| crystal | space group | theory | result |
|---|---|---|---|
| ScBiAl2O6 | R3, #146 | DFT (r2SCAN) | calculated band gap 3.42 eV |
| Sr2TiZrO6 | P4/mmm | MACE-MPA-0 (machine-learned potential) | formation energy per atom -3.30 eV per atom |